DFT results

| Compound | Space group | Functional | Result |
|---|---|---|---|
| La₂N₂V | C2/m | DFT-r2SCAN | magnetic moment per atom 0.00 Bohr magnetons per atom |
| AgAl₂Sc₄Zn | R3̄m | DFT-r2SCAN | formation energy per atom -0.41 eV atom⁻¹ |
| Au₄CaCuGa₂ | R3̄m | DFT-r2SCAN | ρλ along the worst axis 24.6 ×10⁻¹⁶ Ω m² |
| Ba₂HfS₆V | Fm3̄m | DFT-r2SCAN | volume-normalized absorption cross section of a small nanosphere in water (400–700 nm) 10 μm²/μm³; volume-normalized absorption cross section of a small nanosphere in water (700–1350 nm) 4.8 μm²/μm³ |
| BaGe₄In₂Ir₄ | I4̄2m | DFT-HSE06 | theoretical minimum direct band gap 0.90 eV; theoretical energy gap including spin-orbit interaction 0.53 eV; theoretical minimum vertical band gap in the presence of SOC 0.83 eV |
| AgLa₂S₅Y | Cmc2₁ | DFT-r2SCAN | shortest Ag–S bond length 2.43 Å; shortest Y–S bond length 2.63 Å; shortest La–S bond length 2.93 Å |
| FeGa₂Ti₆ | P6̄2m | DFT-r2SCAN | site-projected magnetic moment of Fe -0.77 μ_B |
| BrCl₂RbZn | P2₁/m | r²SCAN+rVV10 shifted to the HSE06 gap | long-wavelength index of refraction 1.68; high-frequency dielectric constant 2.82; refractive index n (λ = 589 nm) 1.70; birefringence in the long-wavelength limit 0.052; birefringence at 589 nm 0.057; Abbe value 40 |